Computed values

optB88-vdW predicts that HfZrV10 (C2/m) has a density of states within about 0.4 eV of the Fermi level of 1.644 states/eV per atom.
AM05 gives ScTi2Ga4 (I4/mmm) (remark: doubtful: the average over energy may be far from the value at the Fermi level itself, and can even change the other way) a density of states within about 0.2 eV of the Fermi level of 0.779 states/eV per atom.
vdW-DF-cx predicts that ordered Ta$_{1.5}$Nb$_{2.5}$Au (Amm2, no. 38) (under 8 GPa) has a density of states within about 0.2 eV of the Fermi level of 0.878 states/eV per atom.
r2SCAN meta-GGA gives ordered Ta$_2$Si$_{0.25}$Ge$_{0.75}$ (P422, no. 89) (remark: without LO-TO splitting) a highest zone-center phonon frequency of 406 cm-1.